DFT results

r²SCAN+U run on monoclinic Mn1 Nb1 O6 Sr2 (C2/c, no. 15) finished: mean atoms-in-molecules (AIM) charge on Sr = 1.63 e, mean atoms-in-molecules (AIM) charge on Mn = 1.86 e, mean atoms-in-molecules (AIM) charge on Nb = 2.81 e, mean atoms-in-molecules (AIM) charge on O = -1.32 e